ordered Hf$_{0.5}$Zr$_{0.5}$O$_{2}$ in Pc, no. 7, aluminum dopant on a zirconium site next to a tantalum dopant on a hafnium site, polar orthorhombic phase, Hf and Zr in alternate (001) planes, charge -1, spin 1/2, about C1 symmetry, nucleus: Hf with 7 O at 2.04 to 2.25 Å, 3.49 Å from the atom with the most spin by DD-PBE0 on HSE06 geometries (remark: hardly checked against measurements for such a metal; the isotropic part lacks core polarization) -> Hf-177 isotropic HFCC 18.1 MHz, ¹⁷⁷Hf anisotropic hyperfine parameter b (A∥ = a + 2b) 0.46 MHz
clean GaSb(110), reaction NH3(g) → NH2* + H* (dissociative adsorption; NH2 goes to the Ga atom and H to the Sb atom) at two bonded surface atoms (bare Ga and bare Sb), 1.58 nm² cell by r2SCAN+rVV10 -> Bader partial charge of the reacting antimony atom at the transition state -0.21 e, Bader partial charge of the reacting gallium atom at the transition state 0.76 e, Bader partial charge of the reacting nitrogen atom at the transition state -1.25 e, Bader partial charge of the reacting hydrogen atom at the transition state -0.01 e
protolytic ligand substitution of ScBr$_{3}$(g) with HN(CH$_{3}$)$_{2}$(g) that produces Sc(N(CH$_{3}$)$_{2}$)Br$_{2}$(g) and releases HBr(g) by collision-limit rate theory on ωB97M-V//ωB97X-D3(BJ) (remark: this method missed its lab check on rates; no saddle was found, and the real rate may be far lower; the pair may be trapped as a complex) -> log10 of an upper limit on the rate constant (cm³ molecule⁻¹ s⁻¹) at 100 °C in the high-pressure limit -20.8, log10 of an upper limit on the rate constant (cm³ molecule⁻¹ s⁻¹) at 200 °C in the high-pressure limit -18.6, log10 of an upper limit on the rate constant (cm³ molecule⁻¹ s⁻¹) at 300 °C in the high-pressure limit -17.0, log10 of an upper limit on the rate constant (cm³ molecule⁻¹ s⁻¹) at 400 °C in the high-pressure limit -16.0
Rh(CH$_{2}$CHCH)(CO)$_{2}$* → Rh(CO)$_{2}$* + CH$_{2}$CHCH* on Rh(100) by optB88-vdW//rev-vdW-DF2 (remark: this method puts whole depositions too far uphill) -> reaction energy with each species adsorbed separately -0.24 eV
the aqueous reaction Si(CH3)2(CH2Cl)(OSiH3) + H3PO4 → Si(CH3)2(CH2Cl)(OP(O)(OH)2) + SiH3(OH), undissociated molecules at 1 mol/L in pure water, no explicit solvent by ωB97M-V/SMD//B3LYP-D4 (remark: checked against only a few measurements) -> reaction Gibbs energy Δ$_{r}$G at 25 °C 3.7 kJ mol⁻¹, electronic energy difference ΔE$_{el}$ (products minus reactants) -0.3 kJ mol⁻¹
monoclinic ZrO2 in P21/c, N on O's site next to Ta on Zr's site, charge 0, on the O site with 4 Zr at 2.15 to 2.27 Å, atom: Ta with 1 N at 1.98 Å and 6 O at 1.98 to 2.23 Å, part of the defect by r2SCAN meta-GGA -> ground-state q$_{Bader}$(Ta) 2.85 e
indium zinc oxide (amorphous, 1 In per 5 Zn), O atom (bonded to 1 In and 3 Zn; 2.93 Å from the defect) at an O vacancy holding two H (charge 0; as two H on metals; the missing O was bonded to 2 In and 2 Zn; nearest metals Zn at 2.1 Å, Zn at 2.1 Å, In at 2.2 Å, In at 2.8 Å and Zn at 3.2 Å) by r2SCAN meta-GGA (remark: such values missed their lab check; a learned potential made the glass) -> C_Q(¹⁷O) -3.28 MHz, EFG tensor asymmetry 0.78
wurtzite aluminum nitride, titanium dopant on an aluminum site next to a zirconium dopant on an aluminum site, charge -1, spin 1/2, about Cs symmetry, nucleus: N with 3 Al at 1.87 to 1.89 Å, 1 Ti at 2.09 Å and 1 Zr at 2.59 Å, 2.59 Å from the atom with the most spin by HSE06 hybrid DFT (remark: the ground state is unsure) -> ¹⁴N HFC principal value A$_{ii}$ (lowest in magnitude) 2.43 MHz, principal component of A(¹⁴N) with the second-largest magnitude -3.21 MHz, principal ¹⁴N hyperfine coupling constant of largest magnitude -3.63 MHz, core spin-polarisation contribution to the ¹⁴N Fermi contact term -0.73 MHz
β-gallium(III) oxide, carbon dopant on an oxygen site next to a native gallium interstitial, charge +3, at a 3-fold site of O, C1 symmetry, local vibrational mode: the only one found about its light atoms by r2SCAN meta-GGA (remark: its lab check passed, but had no case like this) -> harmonic frequency ω 883 cm^-1
SiClN(C(CH$_{3}$)(NCH$_{3}$))(CH$_{3}$)* → SiN(C(CH$_{3}$)(NCH$_{3}$))(CH$_{3}$)* + Cl* step on ScSi(010) (Sc/Si termination, axes c < a < b) by rev-vdW-DF2 (remark: not checked against measurements) -> reaction energy with each species adsorbed separately -1.12 eV
otherwise H-saturated Si(110) surface, band of the Si-H stretch of SiH bonded to three Si (one mode per cell) beside the reacting site before the step H2O(g) → OH* + H* (at two bonded surface atoms (bare Si and bare Si)), 1.3 nm² cell by r2SCAN+rVV10 -> harmonic frequency ω 2140 cm^-1, Morse-corrected vibrational frequency 2059 cm^-1, harmonic frequency with H replaced by D 1539 cm^-1
niobium trialuminide in I4/mmm, no. 139, bound B–vacancy pair, with the vacancy on the Nb site,, B next to 4 Al and 1 Nb by r2SCAN meta-GGA (remark: not checked against measurements; a site further from the vacancy may bind it more) -> binding energy of interstitial boron to the vacancy excluding ZPE (positive for attraction) -0.24 eV, interstitial B–vacancy binding energy including zero-point energy (positive = attractive) -0.20 eV